DFT results

## monoclinic ZrO2, Nb_{Zr}-F_{i} pair, charge +1, spin 1/2, about C1 symmetry, nucleus: Zr with 7 O at 2.07 to 2.29 Å and 1 F at 2.25 Å, 2.22 Å from the atom with the most spin
DD-PBE0 on HSE06 geometries results
remark: a lower, rearranged state exists; the isotropic part lacks core polarization
⁹¹Zr dipolar hyperfine term T (A∥ = a_iso + 2T): -1.46 MHz

## ordered Hf0.5Zr0.5O2 in Pc, monoclinic, Rh_{Hf} defect, polar orthorhombic phase, Hf and Zr in alternate (001) planes, charge 0, spin 1/2, about C1 symmetry, nucleus: Zr with 7 O at 2.06 to 2.29 Å, 3.62 Å from the atom with the most spin
hybrid DFT (HSE06) results
remark: hardly checked against measurements for such a metal; the isotropic part lacks core polarization
⁹¹Zr dipolar hyperfine term T (A∥ = a_iso + 2T): -2.40 MHz

## monoclinic HfO2 in P21/c, Nb on Hf's site next to Zr on Hf's site, charge 0, spin 1/2, about C1 symmetry, nucleus: Zr with 7 O at 2.04 to 2.27 Å, part of the defect, 3.92 Å from the atom with the most spin
DD-PBE0 on HSE06 geometries results
remark: hardly checked against measurements for such a metal; the isotropic part lacks core polarization
⁹¹Zr dipolar hyperfine term T (A∥ = a_iso + 2T): -0.55 MHz